Calculated properties

Si(111) surface with every top-layer atom capped by a single Cl, recoil ejection of Cl from the surface, 4.977 eV Cl recoil perpendicular to and away from the surface, outermost site, 1 Cl–Si surface bond, cell area 1.15 nm², 0 K, one run | r2SCAN molecular dynamics | kinetic energy of the chlorine atom's motion normal to the surface at 10.26 fs into the trajectory: 3.93 eV | kinetic energy of the chlorine atom's motion normal to the surface at 23.04 fs into the trajectory: 2.52 eV | kinetic energy of the chlorine atom's motion normal to the surface at 39.39 fs into the trajectory: 1.43 eV | kinetic energy of the chlorine atom's motion normal to the surface at 57.44 fs into the trajectory: 0.83 eV | kinetic energy of the chlorine atom's motion normal to the surface at 85.27 fs into the trajectory: 0.53 eV